First-principles data

Crystal & Symmetry & Case & Method & Result \\
\hline
MnCoPtNi & Pmmm & -1.5% biaxial strain in the (001) plane & WC & magnetic moment 1.3 μB/atom \\
ordered YZrIr2Al0.5Ga0.5 & C222 & - & HSE & ΔHf -0.9 eV per atom \\
ordered Ac2NOBr0.5Cl0.5 & Cm & - & r²SCAN & one-third of the trace of the high-frequency dielectric tensor 4.577; static refractive index n(0) averaged over directions 2.139 \\
RuTaSb & F-43m & uniaxial [001] strain of +1.2% & LDA & volume 19 Å3/atom \\